* Ba2O9P2V (No. 15): r²SCAN+U phonon contribution to the Helmholtz free energy (T = 50 K) 82 meV atom⁻¹, phonon contribution to the Helmholtz free energy (T = 100 K) 80 meV atom⁻¹, phonon contribution to the Helmholtz free energy (T = 200 K) 69 meV atom⁻¹, phonon contribution to the Helmholtz free energy (T = 298 K) 51 meV atom⁻¹, phonon contribution to the Helmholtz free energy (T = 600 K) -37 meV atom⁻¹, phonon contribution to the Helmholtz free energy (T = 1000 K) -205 meV atom⁻¹
* rubidium hydrogen sulfate (No. 14): r2SCAN phonon contribution to the Helmholtz free energy (T = 50 K) 114 meV atom⁻¹, phonon contribution to the Helmholtz free energy (T = 100 K) 111 meV atom⁻¹, phonon contribution to the Helmholtz free energy (T = 200 K) 97 meV atom⁻¹, phonon contribution to the Helmholtz free energy (T = 298 K) 77 meV atom⁻¹, phonon contribution to the Helmholtz free energy (T = 600 K) -14 meV atom⁻¹, phonon contribution to the Helmholtz free energy (T = 1000 K) -182 meV atom⁻¹
* Cs3LaY2S6 (C2/m): r²SCAN+rVV10 phonon contribution to the Helmholtz free energy (T = 50 K) 28 meV atom⁻¹, phonon contribution to the Helmholtz free energy (T = 100 K) 22 meV atom⁻¹, phonon contribution to the Helmholtz free energy (T = 200 K) 0.0 meV atom⁻¹, phonon contribution to the Helmholtz free energy (T = 298 K) -33 meV atom⁻¹, phonon contribution to the Helmholtz free energy (T = 600 K) -179 meV atom⁻¹, phonon contribution to the Helmholtz free energy (T = 1000 K) -431 meV atom⁻¹
* dinitrogen tetroxide (No. 14): r²SCAN+rVV10 phonon contribution to the Helmholtz free energy (T = 50 K) 111 meV atom⁻¹, phonon contribution to the Helmholtz free energy (T = 100 K) 108 meV atom⁻¹, phonon contribution to the Helmholtz free energy (T = 200 K) 95 meV atom⁻¹, phonon contribution to the Helmholtz free energy (T = 298 K) 75 meV atom⁻¹, phonon contribution to the Helmholtz free energy (T = 600 K) -14 meV atom⁻¹, phonon contribution to the Helmholtz free energy (T = 1000 K) -179 meV atom⁻¹
* GaWMoO6 (Pc): r²SCAN+U phonon contribution to the Helmholtz free energy (T = 50 K) 71 meV atom⁻¹, phonon contribution to the Helmholtz free energy (T = 100 K) 70 meV atom⁻¹, phonon contribution to the Helmholtz free energy (T = 200 K) 63 meV atom⁻¹, phonon contribution to the Helmholtz free energy (T = 298 K) 48 meV atom⁻¹, phonon contribution to the Helmholtz free energy (T = 600 K) -31 meV atom⁻¹, phonon contribution to the Helmholtz free energy (T = 1000 K) -190 meV atom⁻¹
* Ge3P4 (No. 215): r2SCAN phonon contribution to the Helmholtz free energy (T = 50 K) 44 meV atom⁻¹, phonon contribution to the Helmholtz free energy (T = 100 K) 42 meV atom⁻¹, phonon contribution to the Helmholtz free energy (T = 200 K) 29 meV atom⁻¹, phonon contribution to the Helmholtz free energy (T = 298 K) 6 meV atom⁻¹, phonon contribution to the Helmholtz free energy (T = 600 K) -105 meV atom⁻¹, phonon contribution to the Helmholtz free energy (T = 1000 K) -309 meV atom⁻¹
* Mo3O14P2Sr (No. 11): r²SCAN+U phonon contribution to the Helmholtz free energy (T = 50 K) 83 meV atom⁻¹, phonon contribution to the Helmholtz free energy (T = 100 K) 82 meV atom⁻¹, phonon contribution to the Helmholtz free energy (T = 200 K) 72 meV atom⁻¹, phonon contribution to the Helmholtz free energy (T = 298 K) 57 meV atom⁻¹, phonon contribution to the Helmholtz free energy (T = 600 K) -25 meV atom⁻¹, phonon contribution to the Helmholtz free energy (T = 1000 K) -186 meV atom⁻¹
* Ca4P2Te (No. 227): r²SCAN+rVV10 phonon contribution to the Helmholtz free energy (T = 50 K) 32 meV atom⁻¹, phonon contribution to the Helmholtz free energy (T = 100 K) 28 meV atom⁻¹, phonon contribution to the Helmholtz free energy (T = 200 K) 9 meV atom⁻¹, phonon contribution to the Helmholtz free energy (T = 298 K) -21 meV atom⁻¹, phonon contribution to the Helmholtz free energy (T = 600 K) -155 meV atom⁻¹, phonon contribution to the Helmholtz free energy (T = 1000 K) -392 meV atom⁻¹
* Co3Ga2Y (No. 191): r2SCAN phonon contribution to the Helmholtz free energy (T = 50 K) 31 meV atom⁻¹, phonon contribution to the Helmholtz free energy (T = 100 K) 28 meV atom⁻¹, phonon contribution to the Helmholtz free energy (T = 200 K) 10 meV atom⁻¹, phonon contribution to the Helmholtz free energy (T = 298 K) -19 meV atom⁻¹, phonon contribution to the Helmholtz free energy (T = 600 K) -150 meV atom⁻¹, phonon contribution to the Helmholtz free energy (T = 1000 K) -384 meV atom⁻¹
* nickel metaphosphate (No. 15): r²SCAN+U phonon contribution to the Helmholtz free energy (T = 50 K) 98 meV atom⁻¹, phonon contribution to the Helmholtz free energy (T = 100 K) 97 meV atom⁻¹, phonon contribution to the Helmholtz free energy (T = 200 K) 90 meV atom⁻¹, phonon contribution to the Helmholtz free energy (T = 298 K) 78 meV atom⁻¹, phonon contribution to the Helmholtz free energy (T = 600 K) 9 meV atom⁻¹, phonon contribution to the Helmholtz free energy (T = 1000 K) -133 meV atom⁻¹
* silver copper sulfide (No. 63): r2SCAN phonon contribution to the Helmholtz free energy (T = 50 K) 27 meV atom⁻¹, phonon contribution to the Helmholtz free energy (T = 100 K) 19 meV atom⁻¹, phonon contribution to the Helmholtz free energy (T = 200 K) -7 meV atom⁻¹, phonon contribution to the Helmholtz free energy (T = 298 K) -45 meV atom⁻¹, phonon contribution to the Helmholtz free energy (T = 600 K) -203 meV atom⁻¹, phonon contribution to the Helmholtz free energy (T = 1000 K) -471 meV atom⁻¹
* SSe2 (No. 5): r²SCAN+rVV10 phonon contribution to the Helmholtz free energy (T = 50 K) 29 meV atom⁻¹, phonon contribution to the Helmholtz free energy (T = 100 K) 23 meV atom⁻¹, phonon contribution to the Helmholtz free energy (T = 200 K) -1 meV atom⁻¹, phonon contribution to the Helmholtz free energy (T = 298 K) -36 meV atom⁻¹, phonon contribution to the Helmholtz free energy (T = 600 K) -185 meV atom⁻¹, phonon contribution to the Helmholtz free energy (T = 1000 K) -441 meV atom⁻¹
* orthorhombic cesium lead bromide: r²SCAN+rVV10 phonon contribution to the Helmholtz free energy (T = 50 K) 9 meV atom⁻¹, phonon contribution to the Helmholtz free energy (T = 100 K) -4 meV atom⁻¹, phonon contribution to the Helmholtz free energy (T = 200 K) -45 meV atom⁻¹, phonon contribution to the Helmholtz free energy (T = 298 K) -98 meV atom⁻¹, phonon contribution to the Helmholtz free energy (T = 600 K) -307 meV atom⁻¹, phonon contribution to the Helmholtz free energy (T = 1000 K) -643 meV atom⁻¹
* Rb3K5H8 (R-3m): r2SCAN phonon contribution to the Helmholtz free energy (T = 50 K) 61 meV atom⁻¹, phonon contribution to the Helmholtz free energy (T = 100 K) 57 meV atom⁻¹, phonon contribution to the Helmholtz free energy (T = 200 K) 40 meV atom⁻¹, phonon contribution to the Helmholtz free energy (T = 298 K) 15 meV atom⁻¹, phonon contribution to the Helmholtz free energy (T = 600 K) -97 meV atom⁻¹, phonon contribution to the Helmholtz free energy (T = 1000 K) -301 meV atom⁻¹
* praseodymium oxyiodide (No. 129): r²SCAN+rVV10 phonon contribution to the Helmholtz free energy (T = 50 K) 38 meV atom⁻¹, phonon contribution to the Helmholtz free energy (T = 100 K) 33 meV atom⁻¹, phonon contribution to the Helmholtz free energy (T = 200 K) 12 meV atom⁻¹, phonon contribution to the Helmholtz free energy (T = 298 K) -18 meV atom⁻¹, phonon contribution to the Helmholtz free energy (T = 600 K) -152 meV atom⁻¹, phonon contribution to the Helmholtz free energy (T = 1000 K) -388 meV atom⁻¹
* Hf3AlN (Cmcm): r2SCAN phonon contribution to the Helmholtz free energy (T = 50 K) 43 meV atom⁻¹, phonon contribution to the Helmholtz free energy (T = 100 K) 40 meV atom⁻¹, phonon contribution to the Helmholtz free energy (T = 200 K) 25 meV atom⁻¹, phonon contribution to the Helmholtz free energy (T = 298 K) 0.0 meV atom⁻¹, phonon contribution to the Helmholtz free energy (T = 600 K) -117 meV atom⁻¹, phonon contribution to the Helmholtz free energy (T = 1000 K) -331 meV atom⁻¹
* GaS5ScSr2 (No. 36): r2SCAN phonon contribution to the Helmholtz free energy (T = 50 K) 36 meV atom⁻¹, phonon contribution to the Helmholtz free energy (T = 100 K) 33 meV atom⁻¹, phonon contribution to the Helmholtz free energy (T = 200 K) 16 meV atom⁻¹, phonon contribution to the Helmholtz free energy (T = 298 K) -11 meV atom⁻¹, phonon contribution to the Helmholtz free energy (T = 600 K) -135 meV atom⁻¹, phonon contribution to the Helmholtz free energy (T = 1000 K) -359 meV atom⁻¹
* C2H13B11KNO (No. 12): r²SCAN+rVV10 phonon contribution to the Helmholtz free energy (T = 50 K) 190 meV atom⁻¹, phonon contribution to the Helmholtz free energy (T = 100 K) 189 meV atom⁻¹, phonon contribution to the Helmholtz free energy (T = 200 K) 185 meV atom⁻¹, phonon contribution to the Helmholtz free energy (T = 298 K) 178 meV atom⁻¹, phonon contribution to the Helmholtz free energy (T = 600 K) 137 meV atom⁻¹, phonon contribution to the Helmholtz free energy (T = 1000 K) 45 meV atom⁻¹
* LiMnO4·3H2O (P63mc): r²SCAN+rVV10 phonon contribution to the Helmholtz free energy (T = 50 K) 170 meV atom⁻¹, phonon contribution to the Helmholtz free energy (T = 100 K) 168 meV atom⁻¹, phonon contribution to the Helmholtz free energy (T = 200 K) 161 meV atom⁻¹, phonon contribution to the Helmholtz free energy (T = 298 K) 148 meV atom⁻¹, phonon contribution to the Helmholtz free energy (T = 600 K) 80 meV atom⁻¹, phonon contribution to the Helmholtz free energy (T = 1000 K) -54 meV atom⁻¹
* Ca3P4 (No. 43): r2SCAN phonon contribution to the Helmholtz free energy (T = 50 K) 40 meV atom⁻¹, phonon contribution to the Helmholtz free energy (T = 100 K) 37 meV atom⁻¹, phonon contribution to the Helmholtz free energy (T = 200 K) 23 meV atom⁻¹, phonon contribution to the Helmholtz free energy (T = 298 K) -1 meV atom⁻¹, phonon contribution to the Helmholtz free energy (T = 600 K) -116 meV atom⁻¹, phonon contribution to the Helmholtz free energy (T = 1000 K) -327 meV atom⁻¹
* Na5O6Pu (No. 12): r2SCAN phonon contribution to the Helmholtz free energy (T = 50 K) 54 meV atom⁻¹, phonon contribution to the Helmholtz free energy (T = 100 K) 53 meV atom⁻¹, phonon contribution to the Helmholtz free energy (T = 200 K) 42 meV atom⁻¹, phonon contribution to the Helmholtz free energy (T = 298 K) 23 meV atom⁻¹, phonon contribution to the Helmholtz free energy (T = 600 K) -74 meV atom⁻¹, phonon contribution to the Helmholtz free energy (T = 1000 K) -259 meV atom⁻¹
* Sn2V (No. 70): r2SCAN phonon contribution to the Helmholtz free energy (T = 50 K) 25 meV atom⁻¹, phonon contribution to the Helmholtz free energy (T = 100 K) 20 meV atom⁻¹, phonon contribution to the Helmholtz free energy (T = 200 K) -3 meV atom⁻¹, phonon contribution to the Helmholtz free energy (T = 298 K) -38 meV atom⁻¹, phonon contribution to the Helmholtz free energy (T = 600 K) -188 meV atom⁻¹, phonon contribution to the Helmholtz free energy (T = 1000 K) -446 meV atom⁻¹
* half-Heusler BiPdSc (No. 216): r2SCAN phonon contribution to the Helmholtz free energy (T = 50 K) 25 meV atom⁻¹, phonon contribution to the Helmholtz free energy (T = 100 K) 20 meV atom⁻¹, phonon contribution to the Helmholtz free energy (T = 200 K) -3 meV atom⁻¹, phonon contribution to the Helmholtz free energy (T = 298 K) -37 meV atom⁻¹, phonon contribution to the Helmholtz free energy (T = 600 K) -185 meV atom⁻¹, phonon contribution to the Helmholtz free energy (T = 1000 K) -441 meV atom⁻¹
* CeLi3Sb2 (No. 164): r2SCAN phonon contribution to the Helmholtz free energy (T = 50 K) 36 meV atom⁻¹, phonon contribution to the Helmholtz free energy (T = 100 K) 32 meV atom⁻¹, phonon contribution to the Helmholtz free energy (T = 200 K) 13 meV atom⁻¹, phonon contribution to the Helmholtz free energy (T = 298 K) -16 meV atom⁻¹, phonon contribution to the Helmholtz free energy (T = 600 K) -146 meV atom⁻¹, phonon contribution to the Helmholtz free energy (T = 1000 K) -377 meV atom⁻¹